Simulation summary

Compound	Symmetry	Case	Functional	Remark	Result
the gas-phase dissociative electron attachment e⁻ + TiCpMe2 → TiCpMe⁻ + CH3	-	-	CCSD(T)//ωB97X-D3(BJ)	not checked against measurements; a ground state's spin is unsure	minimum energy thermochemically required for the reaction at 0 K 2.34 eV
gas-phase reaction HN(CH3)2 + Si(O)(OSiH3)2 → Si(OH)(OSiH3)2(N(CH3)2)	-	second reactant: a molecular model of a silanone, which is an Si=O; surface modeled: silica	ωB97X-D3(BJ)	-	Si Hirshfeld charge (reaction site, product) 0.56 e
RuO(CH₂CHCH₂)* → Ru(CH₂CHCH₂)* + O* on Ru(0001)	-	-	non-spin-polarized r²SCAN+rVV10//rev-vdW-DF2 in VASP	the same calculation in rev-vdW-DF2 missed its lab check; these minima needn't be the lowest	forward energy barrier measured from the nearest reactant-side minimum along the reaction path 0.211 eV; transition-state energy relative to the local minimum just after it on the reaction path 0.421 eV
gaseous CuO	-	name: copper monoxide	ωB97M-V//ωB97X-D3(BJ)	-	lowest-energy spin multiplicity 2
a-In–Ga–Zn–O with cation ratio In:Ga:Zn = 2:2:1	-	In atom (bonded to 6 O; 3.35 Å from the defect) at interstitial H (charge -1; as a hydroxyl; nearest metals Ga at 2.3 Å, Ga at 2.8 Å, In at 2.9 Å, Zn at 2.9 Å and In at 3.3 Å)	HSE06 on r²SCAN geometries	such values missed their lab check, which had only other elements; a learned potential made the glass; metals trap two of the electrons, and in HSE06 such forms are almost never as stable as charge +1; includes a lasting rearrangement of the glass	C_Q (e²qQ/h) of ¹¹⁵In 291 MHz
scission of the Si–N bond in a corner Si(NH₂)-NH moiety of the Si₄(NH)₆ cage, a molecular model of silicon nitride with H substituents at the remaining corners, by H₃PO₄ in an aqueous medium	-	3 added explicit waters, c(etchant) = 1 mol/L, associative path instead of the lowest path located	ωB97M-V/SMD//B3LYP-D4	this method missed its lab check; ωB97M-V's Si-N barriers are far below those from measured etch rates	Gibbs free energy barrier at 25 °C (largest rise from the reactants or any preceding minimum) 24.4 kJ mol⁻¹
amorphous InGaZnO4 of low density (5.24 g/cm³)	-	O atom (bonded to 1 In and 2 Ga; 3.45 Å from the defect) at an O vacancy (charge 0; the missing O was bonded to 1 In and 2 Zn; nearest metals Zn at 1.6 Å, In at 1.8 Å, Zn at 2.1 Å, Zn at 3.8 Å and In at 4.0 Å)	HSE06 on r²SCAN geometries	such values missed their lab check; a learned potential made the glass	¹⁷O C_Q -5.41 MHz
β-Si₃N₄	P6₃/m, no. 176	germanium on the nitrogen site (Ge_N), 3-coordinate N site, mean N–Si bond length 1.74 Å, spin-only moments 1 μB (charge -2) and 0 μB (charge -3)	HISS	it has rearranged away from the named sites; one charge is never the lowest (negative U)	generalized coordinate change ΔQ, charge states -2/-3 2.06 amu^½ Å; max. atomic displacement, -2/-3 0.19 Å
an adlayer of C2H5 on Rh(111)	-	1.01 nm² cell	optB88-vdW//rev-vdW-DF2	a forced packing, past saturation	average formation energy per adsorbate at a coverage of 9.9 nm⁻², relative to gas-phase CH₄ and H₂ 2.07 eV
cubic AlAs	-	iron on the aluminum site (Fe_Al)	HSE06	-	nearest-neighbour Fe–As distance, charge state 0 2.45 Å; Δr(Fe) from the lattice site, q = 0 0.02 Å; nearest-neighbour Fe–As distance, charge state -1 2.46 Å; Δr(Fe) from the lattice site, q = -1 0.03 Å
gaseous ZrF(OH)3	-	name: fluorotrihydroxozirconium	ωB97X-D3(BJ)	-	Hirshfeld charge of the zirconium atom 0.92 e; Hirshfeld charge of the fluorine atom -0.30 e; charge on each hydroxyl ligand (Hirshfeld) -0.21 e
16-cation-layer free-standing (210) slab of NaCl-type MgO (Fm-3m)	-	nothing adsorbed on either face	LDA on r²SCAN+rVV10 geometries	not checked against measurements	surface formation energy (mean of both faces) 1.94 J/m2; energy relative to the bulk rock salt (Fm-3m) phase 296.4 meV per cation; abs(E_vac(top face) − E_vac(bottom face)) 0.00 eV
amorphous HfO2 with 6.7 OH per nm²	-	reaction [C4H11O3P]* + Ru(tmm)(CO)3 → [C4H11O3P]Ru(tmm)(CO)2* + CO (Ru(tmm)(CO)3 = tricarbonyl(trimethylenemethane)ruthenium) at a full inhibitor layer of butylphosphonic acid (bound by BuPO3H2 + OH* → PC4H10O3* + H2O; 3.3 per nm²), 1.19 nm² cell	optB88-vdW//r²SCAN+rVV10	not checked against measurements; one patch of a glass that a learned potential made	ΔETS (vs. separated reactants) 1.49 eV; surface reaction barrier starting from the adsorbed state 2.26 eV; reaction energy from the separated reactants to the adsorbed products 1.11 eV; reaction energy including product desorption, relative to the separated reactants 1.29 eV
the gas-phase dissociation MoCl(NCMe)2⁺ → Mo(NCMe)2⁺ + Cl	-	NCMe: acetonitrile	ωB97M-V//ωB97X-D3(BJ)	not checked against measurements	E_diss at 0 K 3.32 eV
In₂RhLi	Fm3̄m, no. 225	-	PBEsol	not checked against measurements	electron-phonon coupling strength λ 0.348; transport EPC constant λtr 0.358; logarithmic average phonon frequency ω_log 11.6 meV
Al3Ni	Pnma	Al on Ni's site	PBEsol + dilute-defect thermodynamics with r²SCAN vibrations	not checked against measurements	log10 of the equilibrium defect concentration per lattice site at 400 °C in the stoichiometric crystal -11.3; log10 ceq (per lattice site) at 400 °C, Al-rich by 0.2 at.% -5.1; log10 ceq (per lattice site) at 400 °C, Ni-rich by 0.2 at.% -16.0
electron-impact ion-pair formation from gas-phase IrOCl giving IrCl⁺ and O⁻	-	-	B2GP-PLYP-D3(BJ)//ωB97X-D3(BJ)	not checked against measurements	minimum energy thermochemically required for the reaction at 0 K 13.31 eV
single Au atom on freestanding h-BN monolayer with a 21.8° tilt grain boundary of pentagon-heptagon (5-7) pairs containing N-N bonds	-	-	RPBE on r²SCAN+rVV10 geometries	the same calculation in r2SCAN+rVV10 missed its lab check	binding energy at the global-minimum site with respect to the free atom, positive if bound 0.01 eV; ETS − E_free atom for penetration through the sheet 3.80 eV; relative energy of the deepest site (zero: adatom on pristine sheet) -0.20 eV; saddle-point energy for permeation through the sheet, relative to an adatom on the pristine sheet 3.61 eV
gaseous ZnCl(NSi2H6)	-	name: chloro(disilylamido)zinc	binary-encounter-Bethe (BEB) theory on Hartree-Fock orbitals with an ωB97M-V threshold	not checked against measurements	total electron-impact ionization cross section at 70 eV 15.1 Å²; total electron-impact ionization cross section at 100 eV 14.6 Å²; total electron-impact ionization cross section at 200 eV 11.6 Å²; total electron-impact ionization cross section at 500 eV 6.93 Å²; total electron-impact ionization cross section at 1000 eV 4.28 Å²
hydroxylated anatase-phase TiO₂(001) at a terminal OH density of 4.7 nm⁻²	-	etch step HBr(g) → Br (on 1 Ti) + H (on 1 O) (HBr splitting its H-Br bond, starting over Ti and O), lateral cell area of 1.28 nm²	transition-state theory on ωB97M-V//r²SCAN+rVV10	not checked against measurements	log10 of the rate of passing over the activation barrier in s⁻¹ per available site, gas reactant at 1 Torr, 25 °C 2.3; log10 of the rate of passing over the activation barrier in s⁻¹ per available site, gas reactant at 1 Torr, 250 °C 2.5; log10 of the rate of passing over the activation barrier in s⁻¹ per available site, gas reactant at 1 Torr, 600 °C 2.8; log10 k (k in s⁻¹) at 25 °C, starting from the adsorbed state 7.7; log10 k (k in s⁻¹) at 250 °C, starting from the adsorbed state 9.6; log10 k (k in s⁻¹) at 600 °C, starting from the adsorbed state 10.6
Au	Fm3̄m, no. 225	shear plane (111), shear direction [1̄1̄2], remaining stresses zero	r²SCAN	-	ΔV/V0 at shear strain γ = 1.4% 0.0 %; ΔV/V0 at shear strain γ = 3.5% 0.0 %; ΔV/V0 at shear strain γ = 7% 0.2 %
freestanding (100)-oriented film of θ-phase Al₂O₃ (C2/m, 6 cation layers thick)	-	hkl for a 11.8 × 2.9 × 5.6 Å cell, adsorbate-free, in-plane cell optimized, areas quoted as cleaved	r²SCAN+rVV10	not checked against measurements	lower principal in-plane strain from the bulk's lattice (positive if tensile) -1.17 %; higher principal in-plane strain from the bulk's lattice (positive if tensile) -0.68 %; energy gained by relaxing the in-plane lattice 5.1 meV per cation
Al₂Cu	I4/mcm, no. 140	platinum on the copper site (Pt_Cu)	r²SCAN	not checked against measurements	formation energy relative to the most stable Pt site in the extreme Cu-rich limit, where a native defect has zero formation energy 0.00 eV; formation energy relative to the most stable Pt site in the extreme Al-rich limit, where a native defect has zero formation energy 0.00 eV; ΔEf relative to the most stable Pt site (midpoint chemical potentials) 0.00 eV
gas-phase dissociative electron attachment e⁻ + SiMe2(OSiMe3)2 → (CH3)3SiOSi(CH3)2OSi(CH2)(CH3)2 + H⁻	-	parent molecule: octamethyltrisiloxane	B2GP-PLYP-D3(BJ)//ωB97X-D3(BJ)	not checked against measurements	minimum energy thermochemically required for the reaction at 0 K 3.71 eV